Computed values

[PBEsol on HSE06 geometries] A-type lanthana, interstitial O (O(i)), charge -1, spin 1/2, about C2h symmetry, nucleus: La with 8 O at 2.35 to 2.85 Å, 2.65 Å from the atom with the most spin, mean of 4 alike (remark: this charge is never the stable one; the isotropic part lacks core polarization): A_iso(¹³⁹La) = -14.1 MHz, ¹³⁹La dipolar hyperfine term A_dip (A∥ = A_iso + 2A_dip) = 1.98 MHz
[HSE06] a-In-Ga-Zn-O (In:Ga:Zn = 2:1:3) containing an H_i defect, average over 5 sites with 2 Zn around the site (remark: a learned potential made the glass; probably too shallow; leaves out levels buried in the valence band): filled H KS level vs. CBM, -1 charge state = -1.71 eV